DFT results

- Sc<sub>3</sub>RuPt<sub>2</sub>, (10-10) surface slab, roughly 12 Å in thickness, a {211} face of the cubic parent, outermost platinum substituted with palladium: MS1 average DOS within approximately ±0.2 eV of the Fermi level 0.511 states/eV per atom
- Nb<sub>6</sub>NiCu (I4/mmm), (100)-oriented surface, t<sub>film</sub> = 4.6 Å: hybrid DFT (HSE06) (remark: doubtful) average DOS within approximately ±0.2 eV of the Fermi level 0.796 states/eV per atom
- Sc<sub>2</sub>Se (P6<sub>3</sub>/mmc), (10-10)-oriented surface, t<sub>film</sub> = 9.2 Å: DFT (r2SCAN) average DOS within approximately ±0.2 eV of the Fermi level 0.858 states/eV per atom
- ScRhGe (Pnma), (010) surface, 8.2 Å film: EV93 average DOS within approximately ±0.2 eV of the Fermi level 0.648 states/eV per atom
- ScPt2In (Fm-3m), (110) surface, 6.9 Å film: DFT-PBEsol (remark: doubtful) average DOS within approximately ±0.2 eV of the Fermi level 0.544 states/eV per atom
- PtTe5 (Cmmm), (100) surface, 6.2 Å film: hybrid DFT (HSE06) average DOS within approximately ±0.2 eV of the Fermi level 0.472 states/eV per atom
- VCo<sub>2</sub>Ni (R-3m), (0001)-oriented surface, t<sub>film</sub> = 17.9 Å: DFT (r2SCAN) (remark: doubtful) average DOS within approximately ±0.2 eV of the Fermi level 0.658 states/eV per atom, spin polarisation near the Fermi level -63.00 %, maximum site-projected spin moment 1.886 μB
- MgLa<sub>2</sub>Al (P4/mmm), (110)-oriented surface, t<sub>film</sub> = 8.0 Å: TASK (remark: doubtful: the cells may differ in a second way, such as a distortion that only some of them made, so their differences needn't come from the stated change) average DOS within approximately ±0.2 eV of the Fermi level 0.705 states/eV per atom
- ScRhPtZn (F-43m), (110) surface, 8.8 Å film: DFT-PBEsol average DOS within approximately ±0.2 eV of the Fermi level 0.439 states/eV per atom
- V5Si (Cmmm): r2SCAN+D3(BJ)-ATM average DOS within approximately ±0.2 eV of the Fermi level 0.833 states/eV per atom
- SrLaTeSe (R3m), (11-20)-oriented surface, t<sub>film</sub> = 8.8 Å: DFT (r2SCAN) average DOS within approximately ±0.2 eV of the Fermi level 0.556 states/eV per atom
- MoCoNi2Si5 (Imm2), (010) surface, 3.8 Å film: DFT (r2SCAN) average DOS within approximately ±0.2 eV of the Fermi level 0.699 states/eV per atom
- V<sub>2</sub>Ni<sub>13</sub> (P-1), (001)-oriented surface, t<sub>film</sub> = 12.3 Å: DFT (r2SCAN) average DOS within approximately ±0.2 eV of the Fermi level 1.317 states/eV per atom
- Fe<sub>2</sub>AgS<sub>3</sub> (P2<sub>1</sub>/c), (001)-oriented surface, t<sub>film</sub> = 10.6 Å: DFT (r2SCAN) average DOS within approximately ±0.2 eV of the Fermi level 0.413 states/eV per atom, spin polarisation near the Fermi level 35.23 %, maximum site-projected spin moment 2.810 μB
- TiVMo<sub>2</sub>N<sub>4</sub> (P3m1), (11-20)-oriented surface, t<sub>film</sub> = 7.0 Å: AM05 average DOS within approximately ±0.2 eV of the Fermi level 0.517 states/eV per atom
- ScZrZn<sub>2</sub> (P4/mmm), (110)-oriented surface, t<sub>film</sub> = 9.2 Å: hybrid DFT (HSE06) average DOS within approximately ±0.2 eV of the Fermi level 0.563 states/eV per atom
- TiTaAl, (10-10) surface slab, ~8 Å thick, outermost Al replaced by In: hybrid DFT (HSE06) average DOS within approximately ±0.2 eV of the Fermi level 0.495 states/eV per atom
- ZrTa<sub>2</sub>Al<sub>4</sub> (I4/mmm): vdW-DF-cx average DOS within approximately ±0.2 eV of the Fermi level 0.329 states/eV per atom
- Y6C2N (C2/m): hybrid DFT (HSE06) average DOS within approximately ±0.2 eV of the Fermi level 0.405 states/eV per atom
- Y4CuIn (P21/m), (010) surface, 7.0 Å film: r2SCAN+SOC average DOS within approximately ±0.2 eV of the Fermi level 1.113 states/eV per atom
- Ga (Cmcm), (010) surface, 12.0 Å film: DFT-PBEsol average DOS within approximately ±0.2 eV of the Fermi level 0.414 states/eV per atom
- ZrTiCoPd (P4mm): DFT-PBEsol average DOS within approximately ±0.2 eV of the Fermi level 0.852 states/eV per atom, mean Fermi velocity ⟨v<sub>F</sub>⟩ 2.894 10⁵ m/s, modulus of rigidity (Hill average) 43.24 GPa, modulus of elasticity (Hill average) 119.5 GPa, c<sub>11</sub> 202.8 GPa, c<sub>12</sub> 162.5 GPa
- In<sub>2</sub>GaTe<sub>2</sub>Se (Imm2), (100)-oriented surface, t<sub>film</sub> = 8.4 Å: DFT-PBEsol average DOS within approximately ±0.2 eV of the Fermi level 0.424 states/eV per atom
- BaZnAl<sub>3</sub>, (100) surface slab, ~13 Å thick, outermost Zn replaced by Cd: DFT (r2SCAN) (remark: doubtful) average DOS within approximately ±0.2 eV of the Fermi level 0.401 states/eV per atom